[PBE+D3(BJ)] gray arsenic: lattice constant a = 3.787 angstrom, lattice constant c = 10.14 angstrom, density ρ = 5.926 g/cm^3, mean distance to the closest neighbouring atom = 2.538 angstrom, As–neighbour distance averaged over the 3 closest atoms = 2.538 angstrom; vs measured: a = 3.76, c = 10.55 Å (α (A7), hexagonal axes), density = 5.72 g/cm³ (A7, 298 K)
[PBEsol] YScInN₃ [No. 107]: lattice constant a = 3.302 angstrom, lattice constant c = 13.99 angstrom, density ρ = 6.328 g/cm^3, mean distance to the closest neighbouring atom = 2.253 angstrom, min. internuclear distance = 2.211 angstrom
[PBEsol] cobalt ditelluride [No. 58], Ni-on-Co substitution, 1 in 8: lattice constant a = 5.265 angstrom, lattice constant b = 6.212 angstrom, lattice constant c = 3.867 angstrom, average distance from the impurity site to the 6 nearest atoms = 2.581 angstrom, ΔV/V (per-atom volumes) = 0.571 %
[rev-vdW-DF2] Mo4SeTe7 [P3m1], Sb substituting for Te (site 6 of 7), 4.76% Sb: lattice constant a = 3.511 angstrom, lattice constant c = 27.45 angstrom, average distance from the impurity site to the 3 nearest atoms = 2.738 angstrom, ΔV/V (per-atom volumes) = -1.105 %
[PBE] bismuth oxyselenide [No. 139], Br-on-Se substitution, 1 in 5: lattice constant a = 3.978 angstrom, lattice constant c = 12.27 angstrom, average distance from the impurity site to the 20 nearest atoms = 3.620 angstrom, ΔV/V (per-atom volumes) = 1.479 %
[PBEsol] W₃MoO₁₂ [No. 99], Ta-on-W substitution (site 3 of 3), 1 in 6: lattice constant a = 5.348 angstrom, lattice constant c = 7.859 angstrom, average distance from the impurity site to the 5 nearest atoms = 1.926 angstrom, ΔV/V (per-atom volumes) = 0.822 %
[PBEsol] PtCu₃ [No. 12]: lattice constant a = 8.544 angstrom, lattice constant b = 2.706 angstrom, lattice constant c = 4.385 angstrom, density ρ = 12.95 g/cm^3, mean distance to the closest neighbouring atom = 2.542 angstrom, conventional unit-cell parameter β = 102.6 °
[PBEsol] CsAgO [No. 139], Pb-on-Ag substitution, 8.33% Pb: lattice constant a = 10.27 angstrom, lattice constant c = 6.096 angstrom, average distance from the impurity site to the 2 nearest atoms = 2.200 angstrom, ΔV/V (per-atom volumes) = 1.859 %
[PBEsol] Sc₃Al₂N₅ [No. 12]: lattice constant a = 10.14 angstrom, lattice constant b = 3.065 angstrom, lattice constant c = 7.482 angstrom
[PBEsol] zinc sulfide [No. 44], under +0.75% of biaxial strain in the (110) plane: lattice constant a = 3.768 angstrom, lattice constant b = 3.818 angstrom, lattice constant c = 5.399 angstrom
[PBEsol] GeSiO₄ [No. 65]: lattice constant a = 6.053 angstrom, lattice constant b = 6.120 angstrom, lattice constant c = 2.779 angstrom, density ρ = 5.313 g/cm^3, mean distance to the closest neighbouring atom = 1.806 angstrom, min. internuclear distance = 1.795 angstrom
[PBE+D3(BJ)] NbMo₃S₈ [No. 25]: lattice constant a = 3.190 angstrom, lattice constant b = 11.91 angstrom, lattice constant c = 5.528 angstrom
[PBEsol] diniobium carbide, (100)-oriented slab, about 11 Å thick: lattice constant a = 3.073 angstrom, lattice constant b = 4.949 angstrom, mean distance to the closest neighbouring atom = 2.135 angstrom, separation of the outermost nuclei along the surface normal = 9.432 angstrom
[PBEsol] GeSi₃ [No. 156], P-on-Si substitution (site 6 of 9), 2.78% P: lattice constant a = 3.867 angstrom, lattice constant c = 19.05 angstrom, average distance from the impurity site to the 4 nearest atoms = 2.354 angstrom, ΔV/V (per-atom volumes) = -0.317 %
[PBE] LiCuPO₄ [No. 2], F-on-O substitution (site 3 of 8), 1 in 16: lattice constant a = 5.743 angstrom, lattice constant b = 6.121 angstrom, lattice constant c = 9.452 angstrom, mean separation between the doped site and its nearest neighbour (NN) = 1.644 angstrom, ΔV/V (per-atom volumes) = 0.853 %
[PBE] ScAg₂ [No. 139], Hf-on-Sc substitution, 11.1% Hf: lattice constant a = 3.565 angstrom, lattice constant c = 8.966 angstrom, average distance from the impurity site to the 10 nearest atoms = 2.935 angstrom, ΔV/V (per-atom volumes) = -0.193 %
[r2SCAN] K₃TaO₈ [No. 121], Cs-on-K substitution (4-fold site), 1 in 6: lattice constant a = 6.941 angstrom, lattice constant c = 7.830 angstrom, average distance from the impurity site to the 4 nearest atoms = 2.892 angstrom, ΔV/V (per-atom volumes) = 4.659 %
[r2SCAN] GaAlP₂ [No. 160], Cd-on-Al substitution (site 2 of 2), 1 in 8: lattice constant a = 3.868 angstrom, lattice constant c = 38.16 angstrom, average distance from the impurity site to the 4 nearest atoms = 2.517 angstrom, ΔV/V (per-atom volumes) = 1.254 %
[PBE] Ga2AlAs3 [Pm], Si substituting for As (site 5 of 6), 1 in 12: lattice constant a = 7.027 angstrom, lattice constant b = 4.061 angstrom, lattice constant c = 10.01 angstrom, average distance from the impurity site to the 4 nearest atoms = 2.436 angstrom, ΔV/V (per-atom volumes) = -0.222 %
[r2SCAN] palladium [No. 225], substitutional Ag atom, 1 in 27: lattice constant a = 3.918 angstrom, average distance from the impurity site to the 12 nearest atoms = 2.776 angstrom, ΔV/V (per-atom volumes) = 0.503 %
[PBEsol] cubic CuTi₂S₄: lattice constant a = 9.874 angstrom, density ρ = 3.968 g/cm^3, mean distance to the closest neighbouring atom = 2.272 angstrom, Ti–neighbour distance averaged over the 6 closest atoms = 2.428 angstrom; vs measured: a = 9.99 Å (spinel)
[PBEsol] InAl₂P₂As [No. 156]: lattice constant a = 4.015 angstrom, lattice constant c = 9.829 angstrom
[PBEsol] SnGe₄SeTe₄ [No. 8]: lattice constant a = 7.218 angstrom, lattice constant b = 4.165 angstrom, lattice constant c = 17.50 angstrom
[PBEsol] In₂Ga₅P₇ [No. 44], Pb-on-In substitution, 1 in 4: lattice constant a = 3.931 angstrom, lattice constant b = 28.00 angstrom, lattice constant c = 5.552 angstrom, average distance from the impurity site to the 4 nearest atoms = 2.670 angstrom, ΔV/V (per-atom volumes) = 1.442 %